Computed values

When PtS$_4$Sn [P2/m] (fixed TiPtS$_4$ cell) is calculated with r2SCAN+D3(BJ), the conduction-band effective mass is 0.62 m0.

When AlInN$_5$Sc$_3$ [R3m] (-2% uniaxial deformation along [1$\bar{1}$00]) is calculated with PBE (remark: doubtful), the conduction-band effective mass is 0.46 m0.

We ran r2SCAN on SnGe2SiO8 [Imm2] and found that its conduction-band effective mass is 0.28 m0.

We ran revPBE+D3(BJ) on Ge$_2$N$_2$O [Cmc2$_1$] ((010) biaxial strain, ε = -3%) and found that its conduction-band effective mass is 0.34 m0.

We ran PBEsol on a 2D sheet of gallium(II) sulfide (GaS) and found that its conduction-band effective mass is 0.51 m0.

When GeO$_6$Si$_2$ [C2] ((001) biaxial strain, ε = +3.6%) is calculated with GLLB-SC, the conduction-band effective mass is 0.60 m0.

We ran PBE on BYNO (Ba$_2$YNbO$_6$) [P4/mmm] (remark: doubtful: the gap is so narrow that the bands may be inverted) and found that its conduction-band effective mass is 0.49 m0.

When ZrTi3O8 [C222] (+2.4% biaxial strain in the (100) plane, other dimensions held) is calculated with GFN1-xTB (tight binding) (remark: doubtful), the conduction-band effective mass is 1.42 m0.

When cesium hexafluorosilicate (Cs$_2$SiF$_6$) [Fm$\bar{3}$m] (at 5 gigapascals) is calculated with mBJ+SOC, the conduction-band effective mass is 0.75 m0.

We ran r2SCAN on O$_6$PbSrTi$_2$ [P4/mmm] (at 3 gigapascals) (remark: doubtful) and found that its conduction-band effective mass is 0.66 m0.

When Mg$_2$Mn$_4$S$_5$Se [P3m1] is calculated with revPBE (remark: doubtful), the conduction-band effective mass is 2.50 m0.

We ran PBE on Bi$_2$O$_8$WZr [C2] ((010) biaxial strain, ε = -2.4%) and found that its conduction-band effective mass is 0.86 m0.

When PbSSeZn [R3m] is calculated with vdW-DF-cx, the conduction-band effective mass is 0.49 m0.

When Ga5AlP4As2 [P3m1] (+1.6% uniaxial strain along [11-20], other dimensions held) is calculated with PBE (remark: doubtful), the conduction-band effective mass is 0.23 m0.

When GeN$_4$Si$_2$ [P2$_1$/m] (+2% uniaxial deformation along [010]) is calculated with PBE+D3(BJ), the conduction-band effective mass is 0.42 m0.

We ran vdW-DF-C09 on Cs2S [Pnma] and found that its conduction-band effective mass is 0.29 m0.

We ran GLLB-SC on HfO$_8$Ti$_2$Zr [Pm] ((001) biaxial strain, ε = +1.6%) and found that its conduction-band effective mass is 1.34 m0.

We ran PBEsol on Sb2GeO5 [Cmc21] (remark: doubtful) and found that its conduction-band effective mass is 1.13 m0.

We ran PBE on Mg$_4$O$_8$PbSi [F$\bar{4}$3m] ((111) biaxial strain, ε = +2%) and found that its conduction-band effective mass is 0.25 m0.

We ran r2SCAN+rVV10 on GeSSnTe [R3m] (sheared by +2.25% between the [1$\bar{1}$00] and [0001] axes) and found that its conduction-band effective mass is 0.18 m0.

We ran PBEsol on GeN$_4$O$_2$Si$_2$Ti [P1] (remark: doubtful) and found that its conduction-band effective mass is 1.39 m0.

When lutetium orthovanadate (LuVO$_4$) [P2$_1$] (fixed LuNbO$_4$ cell) is calculated with SCAN, the conduction-band effective mass is 2.27 m0.

We ran PBEsol on C$_5$Si$_4$Sn [R3m] ((10$\bar{1}$0) biaxial strain, ε = +1.5%) and found that its conduction-band effective mass is 0.37 m0.

When Cd$_3$Ge$_2$N$_6$Si [C2/m] (fixed Zn$_3$SiGe$_2$N$_6$ cell) is calculated with r2SCAN (remark: doubtful), the conduction-band effective mass is 0.58 m0.

We ran GLLB-SC on AsGa$_3$P$_2$ [P3m1] (+1.6% (0001) biaxial strain, out-of-plane dimension fixed) and found that its conduction-band effective mass is 0.19 m0.

When BaF$_3$Na [Pm$\bar{3}$m] is calculated with AM05, the conduction-band effective mass is 0.65 m0.

We ran rev-vdW-DF2 on O$_6$Sn$_2$TiZr [Pmm2] (-3% uniaxial deformation along [010]) (remark: doubtful) and found that its conduction-band effective mass is 0.32 m0.

When Cd$_4$HfO$_8$Sn [P2/m] (at 5 gigapascals) is calculated with PBE, the conduction-band effective mass is 0.19 m0.

We ran TPSS on cubic perovskite yttrium orthoaluminate [Pm$\bar{3}$m] and found that its conduction-band effective mass is 0.45 m0.

When Al$_3$As$_2$Ga$_2$P$_3$ [R3m] ((0001) biaxial strain, ε = -0.75%) is calculated with PBE, the conduction-band effective mass is 0.37 m0.

We ran r2SCAN on strontium metaniobate (SrNb$_2$O$_6$) [P4/mmm] ((001) biaxial strain, ε = +2.25%) (remark: doubtful) and found that its conduction-band effective mass is 0.44 m0.

We ran MS2 on lead metastannate (PbSnO$_3$) [I4/m] and found that its conduction-band effective mass is 0.49 m0.